Computed values

## B2 MnPd in Pm-3m, In_Pd, 1/16 substitution
PBEsol results
remark: not the ground state
density of states within about 0.4 eV of the Fermi level: 0.594 states/eV per atom
spin polarisation near the Fermi level: -43.96 %
net spin moment of the cell: 69.27 μB
largest spin moment on one atom: 3.974 μB

## Fe2MnTi3 in P4/mmm
r²SCAN+rVV10 results
density of states within about 0.4 eV of the Fermi level: 0.455 states/eV per atom
spin polarisation near the Fermi level: -50.13 %
largest spin moment on one atom: 1.466 μB

## C3GeSi4 in Pm
PBEsol results
density of states within about 0.4 eV of the Fermi level: 0.135 states/eV per atom

## LaScAu4In2 in R-3m, Pd substituting for Au (14-fold site), 1 in 16
HSE06 results
density of states within about 0.4 eV of the Fermi level: 0.390 states/eV per atom

## Cr3As in Pm-3n, neutral H interstitial, 32-atom cell
rev-vdW-DF2 results
density of states within about 0.4 eV of the Fermi level: 0.914 states/eV per atom

## CaCu4Mg8 in C2/m, H_i×, supercell of 26 atoms
TM results
density of states within about 0.4 eV of the Fermi level: 0.410 states/eV per atom

## Mg15Y in P-6m2, Pb_Mg (site 1 of 5), 1/45 substitution
PBEsol results
density of states within about 0.4 eV of the Fermi level: 0.496 states/eV per atom

## In2Pt5Rh in Pbam
PBEsol results
density of states within about 0.4 eV of the Fermi level: 0.777 states/eV per atom

## Ga3O2Sc9 in P-3m1, Al_Ga (site 2 of 2), 1/6 substitution
N12 results
density of states within about 0.4 eV of the Fermi level: 0.880 states/eV per atom

## PtPd2Au in C2/m, In substituting for Au, 1 in 9
r²SCAN+SOC results
density of states within about 0.4 eV of the Fermi level: 1.095 states/eV per atom

## Ca2MgNi4Sb3 in P-4m2, In_Mg, 1/4 substitution
HSE06 results
density of states within about 0.4 eV of the Fermi level: 0.388 states/eV per atom

## Zr2Sn in P63/mmc, Hf substituting for Zr (11-fold site), 1 in 24
BEEF-vdW results
density of states within about 0.4 eV of the Fermi level: 0.686 states/eV per atom